gas-phase protolysis TiCpCl3 + HCOOH → Ti(HCOO)CpCl2 + HCl | transition-state theory with Eckart tunneling on r2SCAN-D4//ωB97X-D3(BJ) (remark: the same calculation in ωB97M-V missed its lab check on rates) | decadic logarithm of the reaction rate constant in cm³ per molecule per second at 100 °C in the high-pressure limit: -18.8 | decadic logarithm of the reaction rate constant in cm³ per molecule per second at 200 °C in the high-pressure limit: -18.2 | decadic logarithm of the reaction rate constant in cm³ per molecule per second at 300 °C in the high-pressure limit: -17.7 | decadic logarithm of the reaction rate constant in cm³ per molecule per second at 400 °C in the high-pressure limit: -17.4
amorphous InGaZnO4 of low density (5.53 g/cm³), Zn atom (bonded to 4 O at 1.90 to 2.16 Å), defect-free, quenched sample 7 | r2SCAN with semicore states (remark: such values missed their lab check; a learned potential made the glass) | ⁶⁷Zn quadrupolar coupling constant C_Q: 32.2 MHz
W at the Σ13 (510)[001] STGB in bcc Mo, solute replacing Mo at 3.0 Å from the GB plane, coverage of 1 atom per 0.76 nm² | r²SCAN (remark: this method missed its lab check) | E$_{seg}$ vs. substitutional solute in bulk Mo (E$_{seg}$ < 0: segregation favored): 0.04 eV
electron-impact ion-pair formation from gas-phase TaHCl$_4$ giving TaCl$_4$⁺ and H⁻ | ωB97M-V//ωB97X-D3(BJ) (remark: not checked against measurements) | 0 K thermochemical threshold energy: 8.88 eV
the reaction cyclo[CH2CH2CH2CHCH]* → cyclo[CH2CH2CHCHCH]* + H* on Al/Ni-terminated NiAl(110) | harmonic transition-state theory on RPBE//rev-vdW-DF2 | log10(k$_{rev}$/s⁻¹) at 300 °C, per site at unit coverages: 8.6 | base-10 logarithm of the reactive sticking coefficient at 300 °C: -18.1
one Y atom on free-standing monolayer 1H-MoS2 with one Mo vacancy, where it lands | r2SCAN+rVV10 | q$_{Bader}$(Y): 1.88 e | site-projected moment of Y (Hirshfeld scheme): 0.04 μB | spin moment of the whole cell (N↑ − N↓): 3 μB | shortest Y–S distance d$_{min}$: 2.46 Å
gas-phase silyl group transfer between IrH(CO)$_4$ and Si$_2$H$_6$ producing Ir(SiH$_3$)(CO)$_4$ and SiH$_4$ | ωB97M-V//ωB97X-D3(BJ) (remark: not checked against measurements) | reaction enthalpy ΔH$_r$ (298 K): -40.0 kJ mol⁻¹ | ΔG of reaction at 100 °C and 1 bar: -33.7 kJ mol⁻¹ | ΔG of reaction at 200 °C and 1 bar: -31.2 kJ mol⁻¹ | ΔG of reaction at 300 °C and 1 bar: -28.6 kJ mol⁻¹ | ΔG of reaction at 400 °C and 1 bar: -25.8 kJ mol⁻¹
aqueous [MoCl(OH)4(H2O)]⁻, distorted octahedral, triplet | B3LYP-D4/C-PCM with no outer waters | d(Mo–Cl): 2.505 Å | shortest Mo–O(hydroxide) distance: 1.931 Å | greatest molybdenum–oxygen distance to coordinated OH⁻: 2.032 Å | Mo–OH2 bond length: 2.349 Å
c-BN, tin substitutional on boron, defect charge +1, concentration 1e20 cm⁻³, carrier-phonon scattering not included | r2SCAN + T-matrix and Boltzmann transport (remark: this method missed its lab check on dopants that give free carriers) | lattice thermal conductivity κ$_L$ at 300 K in the mass-only approximation for defect scattering: 329 W m-1 K-1
the reaction CH3CHCH2* → CH3CHCH* + H* on Si-terminated TaSi2(10-12) | harmonic transition-state theory on rev-vdW-DF2 (remark: this method missed its lab check on barriers) | log10(k$_1$/s⁻¹), forward step, T = 200 °C: 6.7 | log10(k$_1$/s⁻¹), forward step, T = 300 °C: 7.8 | log10(k$_1$/s⁻¹), forward step, T = 400 °C: 8.7 | log10(k$_{rev}$/s⁻¹) at 300 °C, per site at unit coverages: 5.2 | base-10 logarithm of the reactive sticking coefficient at 300 °C: -1.6
gas-phase ion-pair formation e⁻ + SiCl3(OiPr) → SiCl3⁻ + OiPr⁺ (rearranged) + e⁻ | PBE0-D3(BJ)//ωB97X-D3(BJ) (remark: not checked against measurements) | 0 K thermochemical threshold energy: 7.68 eV
gaseous WH2Cl4, name: tetrachlorodihydridotungsten | ωB97M-V without VV10//ωB97X-D3(BJ) | μ$_{tot}$: 0.14 D
gas-phase dissociative electron attachment e⁻ + Ir(C5Me5)(cod) → Ir(C5Me5)⁻ + cod, cod: 1,5-cyclooctadiene | r2SCAN-D4//ωB97X-D3(BJ) (remark: not checked against measurements) | 0 K thermochemical threshold energy: 4.21 eV
a-In-Ga-O (cation ratio In:Ga = 1:2), Ga atom (bonded to 6 O at 1.86 to 2.24 Å), defect-free quenched configuration #1 | LAK on r2SCAN geometries (remark: such values missed their lab check; a learned potential made the glass) | ⁷¹Ga quadrupole coupling constant (C_Q): -27.0 MHz
elementary step CH$_2$C(OH)CHCO* + * → CH$_2$C(O)CHCO* + H* on Ni(111) | RPBE//rev-vdW-DF2 | E$_a$ from the adsorbed reactant: 0.78 eV | E$_{TS}$ relative to the gas-phase reactant: 0.04 eV
aqueous [ZrF(OH)(H2O)6]²⁺, dodecahedral, singlet | B3LYP-D4/C-PCM with no outer waters | d(Zr–F): 1.977 Å | Zr–OH bond length: 1.986 Å | shortest Zr–O$_w$ bond distance: 2.285 Å | longest Zr–water bond distance: 2.396 Å